Calculated properties

| formula | symmetry | system | functional | result |
|---|---|---|---|---|
| Mg4Ce2PtCu | Amm2 | - | DFT (PBEsol) | DOS within ~0.4 eV of E_F 2.588 states/eV per atom; spin polarization around the Fermi energy 51.34 %; highest spin magnetic moment among all atomic sites 0.746 Bohr magnetons |
| BaMgAuAg intermetallic | R3m | point defect Mg_Au×, supercell size: 32 atoms | HSE06 hybrid DFT | DOS within ~0.4 eV of E_F 0.435 states/eV per atom |